{"formula": "Al₂ScPd₂", "sg": "No. 12", "xc": "hybrid DFT (HSE06)", "density of electronic states g(E) within roughly 0.2 eV on either side of the Fermi level [states/eV per atom]": 0.286}
{"formula": "TiZr₂N", "sg": "No. 71", "case": "on the lattice of HfZr2N", "xc": "hybrid DFT (HSE06)", "density of electronic states g(E) within roughly 0.2 eV on either side of the Fermi level [states/eV per atom]": 0.419, "mean magnitude of the group velocity on the Fermi surface [10⁵ m/s]": 4.095}
{"formula": "HgBe₃S₂Se₂", "sg": "No. 35", "xc": "hybrid DFT (HSE06)", "calculated bandgap [eV]": 2.7}
{"formula": "MgCdZnS₃", "sg": "No. 160", "case": "-1% uniaxial strain along [11-20]", "xc": "DFT (PBEsol)", "remark": "without LO-TO splitting", "highest Γ-point phonon frequency [cm-1]": 361}
{"formula": "TiNH", "sg": "No. 216", "xc": "MACE-MPA-0 (machine-learned potential)", "remark": "without LO-TO splitting", "highest Γ-point phonon frequency [cm-1]": 1103}
{"formula": "Cd₅HgTe₆", "sg": "No. 157", "xc": "Stillinger-Weber (force field)", "single-crystal elastic constant C44 [GPa]": 17.25, "Poisson's ratio (Hill)": 0.306, "polycrystalline longitudinal elastic wave velocity v_l [km/s]": 3.299, "polycrystalline shear wave velocity [km/s]": 1.744, "θ_D from elastic constants [K]": 179.2}
{"formula": "CsLiS", "sg": "No. 129", "xc": "DD-r2SCANH", "calculated minimum direct band gap [eV]": 4.434}
{"formula": "CdPb₂S₃", "sg": "No. 71", "case": "-0.8% biaxial strain in the (001) plane", "xc": "DFT (PBEsol)", "wavenumber of the lowest-lying optical phonon at the Brillouin zone centre (negative if imaginary) [cm-1]": 14.90}
{"formula": "Ti₂VSi₃", "sg": "No. 38", "case": "at 12 GPa", "xc": "DFT (LDA)", "atomic volume [Å3/atom]": 13}
{"formula": "Pb₂SrS₃", "sg": "No. 164", "xc": "DFT (PBEsol)", "compression modulus [GPa]": 58}
{"formula": "LaRhGe", "sg": "No. 187", "case": "on the lattice of LaNiGe", "xc": "hybrid DFT (HSE06)", "calculated bandgap [eV]": 0.0}
{"formula": "Bi₂STeCl₂", "sg": "No. 156", "case": "+1% uniaxial strain along [0001]", "xc": "r2SCAN+D3(BJ)", "atomic volume [Å3/atom]": 31}